Computed values

formula & space group & case & theory & remark & result \\
\hline
an isolated pair of neutral Y and I atoms & - & lowest electronic state found, head-on collision, by centre-of-mass energy & scalar-relativistic r²SCAN & not checked against measurements & classical turning point at 1 eV 2.100 Å; classical turning point at 3 eV 2.020 Å; classical turning point at 10 eV 1.842 Å; classical turning point at 30 eV 1.593 Å; classical turning point at 100 eV 1.260 Å; classical turning point at 300 eV 0.965 Å \\
α-cristobalite SiO$_{2}$(101) slab terminated by 4.9 single Si–OH groups per nm² of surface & - & etch step (*O)3Sn(OH) + HF(g) + H2O(g) → (*O)3SnF + H2O(g) + H2O(g) (HF replacing OH, with H2O as the proton's relay; Sn in place of the reacting Si atom), lateral cell size: 1.63 nm² & HSE06-D3(BJ)//r²SCAN+rVV10 with a CCSD(T) cluster correction & r2SCAN+rVV10 missed its lab check on barriers; a barrierless path may exist; a higher saddle may lie on the way; a lower adsorbed state, with the proton already passed, may exist; the saddle covers only a later part of the step & barrier height ΔE‡ above the adsorbed pre-reaction complex 0.18 eV; overall energy barrier (largest increase from any state to a subsequent one, including desorption) 1.33 eV \\
gas-phase dissociation TiCp(NMe2) → TiCp + NMe2 & - & - & B2GP-PLYP-D3(BJ)//ωB97X-D3(BJ) & not checked against measurements; a ground state's spin is unsure & dissociation energy at 0 K 3.70 eV \\
an adatom of Au on free-standing monolayer WS2 (2H) under 4% biaxial tension & - & - & r²SCAN+rVV10 + SOC & its spin or shape changed in this method; such values missed their lab check & (+1/0) level relative to the valence band maximum 0.06 eV; donor ionization energy (+1/0) 0.93 eV; vacuum-referenced (+1/0) charge transition level -5.62 eV \\
ligand-exchange equilibrium [NbOF(OH)$_{3}$(H$_{2}$O)]⁻ + HF ⇌ [NbOF$_{2}$(OH)$_{2}$(H$_{2}$O)]⁻ + H$_{2}$O in water & - & - & PBE0-D3(BJ)/SMD//B3LYP-D4 with no outer waters & not checked against measurements, and ωB97M-V/SMD's mean absolute error on binding constants is 8.1 log units & log10 equilibrium constant (25 °C) 9.6 \\
a 3-layer stack of H-MoTe2 in AbA BcB AbA stacking & - & sites lettered from the bottom, anions in capitals & optB86b-vdW & not checked against measurements & distance between neighboring atomic planes at the interface of layers 1 and 2 from the bottom 3.446 Å; distance between neighboring atomic planes at the interface of layers 2 and 3 from the bottom 3.446 Å \\
organosilicate glass (SiCOH) with CH3/Si = 1 (Si$_{22}$C$_{22}$O$_{33}$H$_{66}$ model) & - & one Ne atom & r²SCAN on r²SCAN+rVV10 geometries & not checked against measurements; the glass is a bond-switching model & binding energy at the deepest site in the host (free gas as zero, negative if bound, median across 5 cells) -0.05 eV \\
amorphous In-Ga-Zn oxide (In:Ga:Zn = 4:1:1) & - & In atom (bonded to 5 O; 2.76 Å from the defect) at interstitial H (charge +1; as a hydroxyl; nearest metals In at 2.3 Å, In at 2.6 Å, Zn at 2.6 Å, In at 2.6 Å and In at 2.8 Å) & r2SCAN & such values missed their lab check, which had only other elements; a learned potential made the glass & C_Q (e²qQ/h) of ¹¹⁵In -162 MHz; EFG asymmetry parameter η 0.47 \\
a-SiOₓ with x = 1.5 and one extra Mg atom & - & net charge 0, mean of the cells & r2SCAN & not checked against measurements; the glass is a bond-switching model; charge or spin leaves the guest in some cells; an electronic state is unsure; a lower path may be missing & migration barrier over 10 Å from the lowest-energy site 2.60 eV \\
near-interfacial V_O in model 2 of an amorphous SiO$_{2}$/InGaZnO$_{4}$ bilayer, both layers amorphous & - & in the amorphous SiO$_{2}$, 1.8 Å away from interface 2 & r2SCAN & one site in one model; one charge is only metastable; the same calculation in HSE06 missed its lab check & (+2/+1) charge transition level above the VBM of amorphous InGaZnO$_{4}$ 2.45 eV; (+2/0) charge transition level above the VBM of amorphous InGaZnO$_{4}$ 1.96 eV \\
Fe2P-type GePt$_{2}$ & P$\bar{6}$2m, No. 189 & r²SCAN geometry & PBEsol & - & product of bulk resistivity and electron mean free path for current along a, with constant mean free path 26.8 ×10⁻¹⁶ Ω m²; ρλ along the c axis at constant λ 14.4 ×10⁻¹⁶ Ω m²; resistivity-mean free path product ρλ in the constant-λ approximation (from the orientationally averaged conductivity) 20.8 ×10⁻¹⁶ Ω m² \\
β-Si$_{3}$N$_{4}$(0001) (θ_F = 6.0 nm⁻², θ_NH = 6.0 nm⁻²) & - & reaction Si* + F* + CH3OH(g) → Si(OCH3)* + HF(g) at a top Si atom (originally bonded to 3 N and 1 F), in-plane supercell area: 1.50 nm2 & r²SCAN+rVV10 & not checked against measurements & energy of reaction for ligand uptake 0.40 eV \\
a-In–Ga–Zn–O with cation ratio In:Ga:Zn = 1:1:2 & - & In atom (bonded to 6 O at 2.13 to 2.28 Å), quenched structure 6, no defects & LAK on r²SCAN geometries & such values missed their lab check, which had only other elements; a learned potential made the glass & C_Q (e²qQ/h) of ¹¹⁵In -213 MHz \\
gaseous ZnCl(OSiH3) & - & - & PBE0-D3(BJ) & - & dipole moment μ 0.23 D; energy of the highest-lying occupied molecular orbital -8.56 eV; calculated frontier orbital energy gap 6.95 eV; E$_{ZPVE}$ 79.6 kJ/mol; entropy at 298 K and standard pressure 348 J/(mol K); harmonic ν̃ of the most intense IR band 1047 cm-1 \\
single hydrogen atom at an oxygen vacancy site in amorphous In-Ga-Zn oxide, cation ratio In:Ga:Zn = 2:1:2 & - & defect charge +1, H lying 2.64 Å from the closest O and bound to Zn at 1.72 and 1.72 Å and to In at 2.34 Å & r2SCAN & a learned potential made the glass; this method's wavenumbers just missed their lab check & highest harmonic vibrational frequency of H 1352 cm-1; net atomic charge of H from Bader analysis -0.47 e \\
InGaZnO$_{4}$ in a low-density amorphous state at 5.24 g/cm³ & - & O atom (bonded to 2 In and 2 Zn; to 2 In and 1 Zn without the defect; 2.48 Å from the defect) at an O vacancy holding one H (charge -1; as H on metal; the missing O was bonded to 1 In, 1 Ga and 1 Zn; nearest metals In at 1.5 Å, Ga at 1.7 Å, Zn at 1.9 Å, Zn at 3.4 Å and Zn at 3.4 Å) & r2SCAN & such values missed their lab check; a learned potential made the glass; metals trap two of the electrons, and in HSE06 such forms are almost never as stable as charge +1 & ¹⁷O quadrupolar coupling constant C_Q 3.31 MHz; EFG asymmetry parameter η 0.29 \\